Simulation summary

Within r2SCAN meta-GGA, D022 Ga3Nb (remark: doubtful) is found to have a resistivity times mean free path, ρλ (along c) of 41.58 10⁻¹⁶ Ω m².

hexagonal close-packed zinc was studied in DFT (PBE), where its resistivity times mean free path, ρλ (along c) equals 6.923 10⁻¹⁶ Ω m².

NbSiAs (P4/nmm, tetragonal) was studied in DFT (PBEsol), where its resistivity times mean free path, ρλ (along c) equals 61.96 10⁻¹⁶ Ω m².

TaC (tantalum carbide) (P-62m, hexagonal) (cell parameters taken from TaN) was studied in r2SCAN meta-GGA, where its resistivity times mean free path, ρλ (along c) equals 10.77 10⁻¹⁶ Ω m².

Within DFT (PBEsol), IrO2 (iridium oxide) (P42/mnm, tetragonal) is found to have a resistivity times mean free path, ρλ (along c) of 15.48 10⁻¹⁶ Ω m².

AlB2-type titanium diboride was studied in DFT (PBEsol), where its resistivity times mean free path, ρλ (along c) equals 27.87 10⁻¹⁶ Ω m².

epsilon-hafnium dihydride (biaxially strained by +1.6% in the (001) plane) was studied in DFT (PBEsol), where its resistivity times mean free path, ρλ (along c) equals 18.63 10⁻¹⁶ Ω m², its energy relative to the unstrained cell equals 2.618 meV/atom and its mean in-plane stress, positive in tension equals 3.138 GPa.

fcc silver (biaxially strained by +1.5% in the (001) plane, cell otherwise fixed) was studied in DFT (PBEsol), where its resistivity times mean free path, ρλ (along c) equals 8.513 10⁻¹⁶ Ω m², its energy relative to the unstrained cell equals 5.194 meV/atom and its mean in-plane stress, positive in tension equals 3.225 GPa.

Y2C (R-3m) (+1.5% uniaxial strain along [0001]) was studied in DFT (PBEsol), where its resistivity times mean free path, ρλ (along c) equals 36.88 10⁻¹⁶ Ω m², its energy relative to the unstrained cell equals 1.447 meV/atom and its uniaxial stress, positive in tension equals 1.383 GPa.

PdTiSi (P4/nmm, tetragonal) was studied in DFT (PBEsol), where its resistivity times mean free path, ρλ (along c) equals 22.00 10⁻¹⁶ Ω m².

Within DFT (PBEsol), Ga3Pt2 (P-3m1, trigonal) is found to have a resistivity times mean free path, ρλ (along c) of 24.85 10⁻¹⁶ Ω m².

Within DFT (PBEsol), hcp hafnium (P63/mmc, hexagonal) is found to have a resistivity times mean free path, ρλ (along c) of 11.28 10⁻¹⁶ Ω m².

Hf2NbN3 (P-3m1) was studied in DFT (PBEsol), where its resistivity times mean free path, ρλ (along c) equals 9.331 10⁻¹⁶ Ω m².

WNbSi4 (P4/mmm, tetragonal) was studied in r2SCAN meta-GGA, where its resistivity times mean free path, ρλ (along c) equals 57.26 10⁻¹⁶ Ω m², its Poisson's ratio (Hill average) equals 0.168, its longitudinal speed of sound in a polycrystal equals 7.554 km/s, its transverse speed of sound in a polycrystal equals 4.772 km/s and its elastic Debye temperature equals 648.9 K.

Within r2SCAN meta-GGA, TiHf2N3 (P-3m1, trigonal) (cell parameters taken from Hf2TiC3) is found to have a resistivity times mean free path, ρλ (along c) of 10.62 10⁻¹⁶ Ω m².

GePdSi (P4/nmm, tetragonal) was studied in r2SCAN meta-GGA, where its resistivity times mean free path, ρλ (along c) equals 7.257 10⁻¹⁶ Ω m².